DFT results

DFT-PBEsol run on La2Pd3ZnSn4 (C222), Ag substituting for Pd (5-fold site), 1 in 9 finished: a-axis length = 6.341 Å, b = 6.359 Å, unit-cell parameter c = 11.07 Å, average bond length at the dopant site (5 nearest neighbors) = 2.768 Å, change in average atomic volume = 0.632 %
DFT-r2SCAN run on rhombohedral Ba2BiO6Ta, Sr_Ta defect, 1 of 4 replaced finished: a-axis length = 6.118 Å, unit-cell parameter c = 14.84 Å, average bond length at the dopant site (6 nearest neighbors) = 2.335 Å, change in average atomic volume = 1.641 %
DFT-r2SCAN run on Nb5As4 (I4/m), W substituting for Nb (12-fold site), 1 in 15 finished: a-axis length = 9.864 Å, unit-cell parameter c = 3.466 Å, average bond length at the dopant site (12 nearest neighbors) = 2.849 Å, change in average atomic volume = -0.626 %
DFT-r2SCAN run on AlSn11Zr20 (#38) finished: a-axis length = 11.60 Å, b = 14.70 Å, unit-cell parameter c = 8.502 Å